Computed values

| crystal | symmetry | theory | remark | formation energy per atom [eV/atom] |
|---|---|---|---|---|
| Pb2GeSe4 | P21/m | WC | doubtful: it includes the strain energy of another functional's geometry | -0.37 |
| InCuO | R-3m | vdW-DF-cx | doubtful: it includes the strain energy of another functional's geometry | -0.37 |